Calculations on diffusion of interstitial Li in cubic Ge (space group Fd-3m) (diamond-cubic, charge state +1) with r2SCAN yield a migration barrier for 3D diffusion of 0.47 eV.

Calculations on the hexagonal V4CP2(10-10) surface (space group P-62m) (V2CP2-terminated, with V beneath and, on the other side, V-terminated, with V and V beneath) with r2SCAN yield an average surface energy of 2.23 J/m^2 and a tensile surface stress averaged over both faces and all in-plane directions of 2.3 N/m.

Calculations on the (110) surface of Nb5Ge (space group Cmmm) (ending in Nb over Nb and Nb) with r2SCAN yield a vacuum work function of 3.97 eV.

Calculations on substitutional Se on the O site in baddeleyite (ZrO2) (Wyckoff position 4e at (0.43, 0.17, 0.66)) with HSE06 (remark: further charges may be stable) yield a transition level ε(4+/2+) measured from the VBM of 1.74 eV, a transition level ε(4+/2+) measured down from the CBM of 3.52 eV, a transition level ε(2+/0) measured from the VBM of 2.38 eV and a transition level ε(2+/0) measured down from the CBM of 2.87 eV.